Calculated properties

Within RPBE on rescaled r2SCAN geometries, boron at an interstitial site in cubic Nb [Im-3m] (in equilibrium with B₂H₆ and H₂ at 1 bar each, compound phases excluded) (remark: the same calculation in r2SCAN missed its lab check on heats of solution; beyond the dilute limit, so only a formal value) is found to have a common logarithm of the equilibrium B-to-host atom ratio in solid solution at 100 °C of 6.1, a common logarithm of the equilibrium B-to-host atom ratio in solid solution at 400 °C of 5.9 and a common logarithm of the equilibrium B-to-host atom ratio in solid solution at 800 °C of 5.9.
Within RPBE//r2SCAN+rVV10, the reaction Co* + 2 Cl* + HCOOH(g) → CoCl(HCOO)(g) + HCl(g) at the added Co atom (originally bonded to 4 Cl) on (10-14) surface of CoCl₂ with one extra CoCl₂ unit (1.49 nm² surface cell) (remark: r2SCAN+rVV10 missed its lab check on which materials etch; its electronic state is in doubt) is found to have an overall ΔE per removed atom of 0.74 eV.
Aluminum interstitial migration in alpha-quartz GeO₂ (path: the lowest for long-range travel along one line, charge +3) was studied in r²SCAN (remark: a rival form or path lies close; not checked against measurements), where its ΔP_min, lowest principal value of the transition-state elastic dipole tensor less the orientational average of the ground-state one (P > 0 for expansion) equals -4.4 eV, its intermediate principal value of the saddle-point elastic dipole tensor relative to the orientation-averaged ground state (positive = expansive) equals 0.5 eV and its maximum eigenvalue of the elastic dipole difference P_saddle − ⟨P_gs⟩, with ⟨ ⟩ the average over orientations (positive = expansive) equals 1.4 eV.
B on Si's site with added H near the interface of Si3N4 on Si(001) (9.3 Å into the Si from interface 1) was studied in r²SCAN (remark: one site in one model; not checked against measurements), where its hydrogen binding energy at ε_F = ε_VBM(Si), taking interstitial H at a depth of 8.5 Å in Si as the reference (positive when binding is favourable) equals 0.91 eV, its binding energy relative to interstitial H at a depth of 8.5 Å in the Si (positive if bound) with the Fermi level at Si midgap equals 0.91 eV and its E_b (relative to H_i at 8.5 Å depth in Si, E_F = E_C of Si, positive if bound) equals 0.63 eV.
Within r2SCAN+rVV10//rev-vdW-DF2, cyclo[CCCHCHCHCH]* → cyclo[CCCCHCHCH]* + H* on the Si/Ti-terminated C54-TiSi₂(131) surface (axes a < b < c) (remark: not checked against measurements) is found to have a reaction energy with each species adsorbed separately of 0.75 eV.
The ligand transfer F* + AlCl2(CH3) → Cl* + AlFCl(CH3), which hands Cl to a top Zr atom (originally bonded to 5 F and 3 O) on fluorinated m-ZrO₂(-111) with 18.0 F/nm² (1.33 nm² surface cell) was studied in rev-vdW-DF2//r2SCAN+rVV10 (remark: not checked against measurements; the starting site has a lower form; the surface is metastable, as it has a lower form), where its lowest bound-state energy found, referenced to the separated reactants equals -1.44 eV and its ΔE_rxn from the most strongly bound state found to the separated products equals 1.57 eV.
the reaction Hf(cyclo[CCHCHCHCH])Cl3* → HfCl3* + cyclo[CCHCHCHCH]* on Si-terminated HfSi(210) (axes b < c < a) was studied in r2SCAN+rVV10//rev-vdW-DF2 (remark: this method puts whole depositions too far uphill; an adsorbate's ring lies on the surface, and has nearly left its metal), where its reaction energy with each species adsorbed separately equals -0.15 eV.
Within transition-state theory with Eckart tunneling on ωB97M-V//ωB97X-D3(BJ), the gas-phase ligand exchange MoCp2Cl2 + Si2H6 → MoHCp2Cl + SiH3SiH2Cl (remark: not checked against measurements) is found to have a log10 of the per-collision reaction probability at 100 °C in the high-pressure limit of -23.6, a log10 of the per-collision reaction probability at 200 °C in the high-pressure limit of -19.9, a log10 of the per-collision reaction probability at 300 °C in the high-pressure limit of -17.4 and a log10 of the per-collision reaction probability at 400 °C in the high-pressure limit of -15.7.
Within HSE, a carbon atom occupying an aluminum lattice site next to hydrogen at an interstitial site in α-Al₂O₃ [R-3c] (ground-state structure at each charge state q) (remark: not checked against measurements) is found to have a formation energy change ΔE_form of the defect in charge state 0 for a -1.5% hydrostatic change in cell volume of 40 meV, a formation energy change ΔE_form of the defect in charge state 0 for a +1.5% hydrostatic change in cell volume of -46 meV, a formation enthalpy change of the defect in charge state 0 with -2% equibiaxial strain in the (001) plane of -329 meV, a formation enthalpy change of the defect in charge state 0 with +2% equibiaxial strain in the (001) plane of 265 meV, a formation energy at -1% strain under [100] uniaxial stress relative to the unstrained crystal, charge state 0, energetically most favourable orientation of -54 meV and a formation energy at +1% strain under [100] uniaxial stress relative to the unstrained crystal, charge state 0, energetically most favourable orientation of 49 meV.
the elementary step Al(CH₃)₃* → Al(CH₃)₂* + CH₃* on Mo(321) in the presence of 7.2 preadsorbed CH₃ per nm² (surface cell area 1.11 nm²) was studied in RPBE//rev-vdW-DF2 (remark: the saddle has no imaginary mode on a rigid slab; the layer rearranges into a higher form than its reference, and a lower one may exist; the search may have missed a lower arrangement of the layer; it binds differently on the clean surface; the clean surface's value is doubtful), where its transition-state destabilization relative to the clean surface, both energies referenced to the gas (positive = less stable) equals 3.36 eV.
Within HSE, a calcium atom occupying a gallium lattice site next to a cadmium atom occupying a gallium lattice site in GaN (charge +1, spin 3/2, about C1 symmetry, nucleus: N with 2 Ga at 1.91 Å, 1 Cd at 2.16 Å and 1 Ca at 2.25 Å, 3.83 Å from the atom with the most spin) (remark: a state with opposed spins is lower; the ground state is unsure) is found to have a principal component of A(¹⁴N) with the smallest absolute value of -3.07 MHz, a principal component of A(¹⁴N) with the second-largest magnitude of -4.14 MHz, a largest-magnitude principal value of the ¹⁴N hyperfine tensor of 28.2 MHz and a core-polarization contribution to the ¹⁴N isotropic hyperfine coupling constant of -11.3 MHz.
Within rev-vdW-DF2, the band of the C-C stretch of CH2 bonded to two C (mixed with the rock of CH2 bonded to two C; wag of CH2 bonded to two C; the highest in wavenumber of 4 such; one mode per cell) at the reacting site after the step O-H* + Ir(EtCp)(cod) → O-Ir(cod)* + EtCpH (cod = 1,5-cyclooctadiene) on α-cristobalite SiO₂(101) surface with 4.9 single silanol groups per nm² (cell area 1.6 nm²) (remark: not checked against measurements; the product may have lower forms) is found to have an I_IR per cell (E ⊥ surface) of 0.9 km/mol.
the metathesis reaction ZrCl₄ + SiF₄ → ZrCl₃F + SiClF₃ in the gas phase was studied in ωB97X-D3(BJ), where its Zr-F distance (new bond, first product) equals 1.88 angstrom, its Mayer bond order of the new Zr-F bond in the first product equals 0.98, its Hirshfeld stockholder charge on the first product's zirconium atom equals 0.74 e, its newly formed Si–Cl bond distance in product 2 equals 2.00 angstrom, its Mayer bond order of the second product's new silicon–chlorine bond equals 1.28 and its Hirshfeld charge of the silicon atom in the second product equals 0.59 e.
An O atom (bonded to 1 In and 2 Ga; to 2 In and 2 Ga without the defect; 3.42 Å from the defect) at interstitial H (charge -1; as a hydroxyl; nearest metals Zn at 2.4 Å, In at 2.6 Å, In at 2.7 Å, In at 3.0 Å and In at 3.3 Å) in amorphous In-Ga-Zn oxide (In:Ga:Zn = 4:1:1) was studied in LAK on r2SCAN geometries (remark: such values missed their lab check; a learned potential made the glass; metals trap two of the electrons, and in HSE06 such forms are almost never as stable as charge +1; includes a lasting rearrangement of the glass), where its oxygen-17 quadrupolar coupling C_Q equals 3.35 MHz.
Ru(tmm)(CO)3 adsorbed on Ru(10-15) precovered with 8.9 O per nm² (1.69 nm² cell, tmm: trimethylenemethane) was studied in r2SCAN+rVV10//rev-vdW-DF2 (remark: the same calculation in rev-vdW-DF2 missed its lab check on clean surfaces; the layer rearranges into a higher form than its reference, and a lower one may exist; an adsorbed state may be short-lived; the layer has a lower arrangement that the search missed; the search may have missed a lower arrangement of the layer), where its chemisorption or physisorption energy (negative if bound) equals -3.41 eV.
Cleavage on the (010) plane of IrSi [Pnma] (MnP-type structure, axes b < a < c, cut between atomic planes 1.63 Å apart, with Ir and Si outermost on both sides) was studied in r²SCAN (remark: r2SCAN probably overstates the clean faces' magnetism), where its rigid-body separation energy E_sep at a crack opening of 0.15 Å equals 0.103 J m⁻², its rigid-body separation energy E_sep at a crack opening of 0.3 Å equals 0.364 J m⁻², its rigid-body separation energy E_sep at a crack opening of 0.45 Å equals 0.730 J m⁻², its rigid-body separation energy E_sep at a crack opening of 0.6 Å equals 1.156 J m⁻², its rigid-body separation energy E_sep at a crack opening of 0.7 Å equals 1.454 J m⁻² and its rigid-body separation energy E_sep at a crack opening of 0.8 Å equals 1.753 J m⁻².
Within binary-encounter-Bethe (BEB) theory on Hartree-Fock orbitals with an ωB97M-V threshold, gaseous PH(NEt2)2 (name: bis(diethylamino)phosphine) (remark: not checked against measurements) is found to have an electron energy at the ionization cross section maximum of 75 eV.
a heterostructure of monolayer HfS₂ on polar monolayer CuGaP₂Se₆ (√3×√3/1×1 supercell, twist angle 30°, polar layer strained to match, its polarization pointing toward HfS₂, which is on its Cu side) was studied in HSE06 on r2SCAN+rVV10 geometries (remark: not checked against measurements), where its VBO (HfS₂ − polar layer) equals -1.000 eV, its HfS₂ VBM vs. vacuum below the polar layer equals -7.326 eV, its E_CBM(HfS₂) − E_CBM(polar layer) equals -0.859 eV and its conduction band minimum of HfS₂ relative to the vacuum level below the polar layer equals -5.230 eV.
amorphous indium magnesium zinc oxide (In:Mg:Zn = 3:1:2 in atomic ratio) with interstitial hydrogen (mean over 3 sites having 2 In around them, E_F set at the CBM, ½H₂ as reference) was studied in HSE (remark: a learned potential made the glass; not checked against measurements), where its formation energy in charge state -1 (hydride configurations only for charge -1) equals 1.30 eV.
Within r²SCAN, a niobium atom occupying a silicon lattice site in orthorhombic Ni₂Si [Pnma] (remark: not checked against measurements) is found to have a dissolution energy of Nb with elemental bulk Nb and Si as reference states of 1.86 eV.
the RuAl(110)-supported Nb_6 cluster (bare support) (non-reacted adsorption configuration) was studied in GGA-PBEsol (remark: the same calculation in r2SCAN+rVV10 missed its lab check), where its heaped or upright minus flat-lying energy difference equals 0.90 eV.
A scandium atom occupying a silicon lattice site next to fluorine at an interstitial site in 4H-SiC (4H polytype, charge -1, spin 1/2, on the quasi-cubic site of Si, about C1 symmetry, nucleus: Sc with 1 F at 2.11 Å and 4 C at 2.11 to 2.26 Å, part of the defect, 2.26 Å from the atom with the most spin) was studied in HSE (remark: transition-metal guests' couplings missed their lab check; this charge is never the stable one), where its A(⁴⁵Sc) principal value of smallest magnitude equals 21.6 MHz, its scandium-45 principal hyperfine parameter of second-largest magnitude equals 26.5 MHz, its largest-magnitude principal value of the ⁴⁵Sc hyperfine tensor equals 108 MHz and its core-polarization contribution to the ⁴⁵Sc isotropic hyperfine coupling constant equals -12.9 MHz.
Within r2SCAN+rVV10, the reaction 1/2 O2(g) → O(surface) on O-adsorbed Ag(100) (θ = 9.0 O/nm², initially adsorbate-free surface) (1.33 nm² surface cell) (remark: this method missed its lab check; a rebuilt layer, which a real surface needn't reach) is found to have an avg. reaction energy, zero to current coverage of -0.71 eV and a mean ΔE_rxn from 6.0 nm⁻² up to this coverage of -0.43 eV.
Si solute at the Σ7(321)[-111] STGB of fcc Cu (solute at the Cu site with the most free volume, 1 atom per 0.96 nm²) was studied in r²SCAN (remark: this method missed its lab check), where its segregation energy relative to a substitutional site in bulk Cu (negative = favorable segregation) equals 0.12 eV.